Compound  Functional  Remark  Constrained energy at the widest channel's bottleneck relative to the free atom [eV]
one H atom on free-standing monolayer h-BN with a four-atom hole (one N and its three neighbours) whose 6 rim atoms each carry one H  r2SCAN+rVV10  not checked against measurements; roughly relaxed, and needn't be a minimum or a saddle  0.01